{"formula": "Pd₅Ge", "sg": "R32", "case": "on the lattice of Pd5Sn", "xc": "GGA-PBEsol", "DOS near E_F (about ±0.2 eV) [states/eV per atom]": 0.834}
{"formula": "PtTa₅", "sg": "Cmmm", "xc": "r²SCAN", "DOS near E_F (about ±0.2 eV) [states/eV per atom]": 0.644}
{"formula": "BaCuGe3", "sg": "I4mm", "xc": "GGA-PBEsol", "DOS near E_F (about ±0.2 eV) [states/eV per atom]": 0.210, "directionally averaged bare plasma frequency [eV]": 4.885, "free-carrier plasma energy in the ab plane [eV]": 5.782, "c-axis Drude plasma frequency [eV]": 2.176, "(ρλ)_avg over directions [10⁻¹⁶ Ω m²]": 21.17, "ρλ figure of merit for basal-plane transport [10⁻¹⁶ Ω m²]": 15.40}
{"formula": "ZrTaTi₂N₄", "sg": "I4/mmm", "xc": "mBEEF", "DOS near E_F (about ±0.2 eV) [states/eV per atom]": 0.421}
{"formula": "Sn₂Zn", "sg": "Fm-3m", "xc": "mBEEF", "remark": "doubtful: the k-mesh, or the interpolation on it, may be too coarse", "DOS near E_F (about ±0.2 eV) [states/eV per atom]": 0.152, "mean Fermi velocity ⟨v_F⟩ [10⁵ m/s]": 6.735}
{"formula": "InAg₂Ti", "sg": "P2/m", "xc": "BEEF-vdW", "DOS near E_F (about ±0.2 eV) [states/eV per atom]": 0.745, "mean Fermi velocity ⟨v_F⟩ [10⁵ m/s]": 3.154}
{"formula": "CuAuRhY", "sg": "Pmmm", "case": "on the lattice of YRhAuAg", "xc": "GGA-PBEsol", "DOS near E_F (about ±0.2 eV) [states/eV per atom]": 0.139, "directionally averaged bare plasma frequency [eV]": 3.396, "(ρλ)_avg over directions [10⁻¹⁶ Ω m²]": 34.32}
{"formula": "FeWV₂Ta₂", "sg": "P4mm", "xc": "LDA (VWN)", "DOS near E_F (about ±0.2 eV) [states/eV per atom]": 0.734, "spin polarization near E_F [%]": 10.33, "maximum spin magnetic moment on a single atom [μ_B]": 0.653}
{"formula": "NiAs-type TiAs", "sg": "P6₃/mmc", "case": "at 6 GPa", "xc": "vdW-DF3-opt1", "DOS near E_F (about ±0.2 eV) [states/eV per atom]": 0.776, "mean Fermi velocity ⟨v_F⟩ [10⁵ m/s]": 3.095}
{"formula": "Sn₂Al₃PtY₃", "sg": "P-62m", "case": "on the lattice of Y3CoAl3Sn2", "xc": "MS2", "DOS near E_F (about ±0.2 eV) [states/eV per atom]": 0.475}
{"formula": "Ga₅Zn₃", "sg": "R-3m", "xc": "HSE", "DOS near E_F (about ±0.2 eV) [states/eV per atom]": 0.242}
{"formula": "LaScNi2Sn2", "sg": "P-3m1", "case": "at 1 GPa", "xc": "rev-vdW-DF2", "DOS near E_F (about ±0.2 eV) [states/eV per atom]": 0.491}
{"formula": "Nb₂GeC MAX phase", "xc": "GGA-PBEsol", "DOS near E_F (about ±0.2 eV) [states/eV per atom]": 0.387}
{"formula": "HgTi₈", "sg": "I4/mmm", "xc": "HSE", "DOS near E_F (about ±0.2 eV) [states/eV per atom]": 0.612}
{"formula": "Ga₂Co₃Ge₂", "sg": "Immm", "xc": "r2SCAN+rVV10", "DOS near E_F (about ±0.2 eV) [states/eV per atom]": 0.465}
{"formula": "Hf2Si", "sg": "I4/mcm", "case": "+1% uniaxial strain along [110]", "xc": "HSE", "DOS near E_F (about ±0.2 eV) [states/eV per atom]": 0.337, "elastic strain energy [meV per atom]": 1.386, "uniaxial tensile stress (negative in compression) [GPa]": 2.368}
{"formula": "RuNb₃", "sg": "Immm", "xc": "r²SCAN", "DOS near E_F (about ±0.2 eV) [states/eV per atom]": 0.578, "mean Fermi velocity ⟨v_F⟩ [10⁵ m/s]": 5.386, "directionally averaged bare plasma frequency [eV]": 5.960, "(ρλ)_avg over directions [10⁻¹⁶ Ω m²]": 9.726}
{"formula": "Pb₄CdS₂Se₃", "sg": "Imm2", "case": "on the lattice of CdHg4S2Se3", "xc": "GGA-PBEsol", "DOS near E_F (about ±0.2 eV) [states/eV per atom]": 0.159}
{"formula": "Ni₂Ir₃", "sg": "C2/m", "xc": "HSE", "DOS near E_F (about ±0.2 eV) [states/eV per atom]": 0.603}
{"formula": "L12 Ni₃Pt", "xc": "WC", "DOS near E_F (about ±0.2 eV) [states/eV per atom]": 1.633, "mean Fermi velocity ⟨v_F⟩ [10⁵ m/s]": 2.544, "spin polarization near E_F [%]": -62.48, "maximum spin magnetic moment on a single atom [μ_B]": 0.709}
{"formula": "Al₂CuPt", "sg": "I-4m2", "xc": "r2SCAN+rVV10", "DOS near E_F (about ±0.2 eV) [states/eV per atom]": 0.214, "mean Fermi velocity ⟨v_F⟩ [10⁵ m/s]": 8.631, "directionally averaged bare plasma frequency [eV]": 6.127, "free-carrier plasma energy in the ab plane [eV]": 6.747, "c-axis Drude plasma frequency [eV]": 4.643, "(ρλ)_avg over directions [10⁻¹⁶ Ω m²]": 14.42}
{"formula": "Rh3Ga", "sg": "P63/mmc", "xc": "r²SCAN", "DOS near E_F (about ±0.2 eV) [states/eV per atom]": 0.714}
{"formula": "CsCl-type LaCd", "sg": "Pm-3m", "xc": "WC", "DOS near E_F (about ±0.2 eV) [states/eV per atom]": 1.211, "mean Fermi velocity ⟨v_F⟩ [10⁵ m/s]": 3.496}
{"formula": "AgRuSr₂Si₂", "sg": "P-4m2", "xc": "HSE", "DOS near E_F (about ±0.2 eV) [states/eV per atom]": 0.370}
{"formula": "GaPd₃Ba₂", "sg": "Pmm2", "case": "on the lattice of Ba2Au3Ga", "xc": "r²SCAN", "DOS near E_F (about ±0.2 eV) [states/eV per atom]": 0.443}
{"formula": "Al4Sb3As", "sg": "R-3m", "case": "at 6 GPa", "xc": "GGA-PBEsol", "DOS near E_F (about ±0.2 eV) [states/eV per atom]": 0.379}
{"formula": "θ-TaN", "sg": "P-6m2", "xc": "r2SCAN+SOC", "DOS near E_F (about ±0.2 eV) [states/eV per atom]": 0.028}
{"formula": "Ca2PdAu", "sg": "Fm-3m", "xc": "GGA-PBEsol", "DOS near E_F (about ±0.2 eV) [states/eV per atom]": 0.467, "mean Fermi velocity ⟨v_F⟩ [10⁵ m/s]": 6.876}
{"formula": "Zr₄N", "sg": "Pm-3m", "xc": "MVS", "DOS near E_F (about ±0.2 eV) [states/eV per atom]": 0.758}
{"formula": "Al₂RhIr", "sg": "Cmme", "xc": "HSE", "DOS near E_F (about ±0.2 eV) [states/eV per atom]": 0.367}
{"formula": "IrTi₄", "sg": "I4/m", "xc": "r²SCAN", "DOS near E_F (about ±0.2 eV) [states/eV per atom]": 1.225}
{"formula": "MoNbTiSi", "sg": "P4mm", "xc": "AM05", "DOS near E_F (about ±0.2 eV) [states/eV per atom]": 0.774, "mean Fermi velocity ⟨v_F⟩ [10⁵ m/s]": 3.305}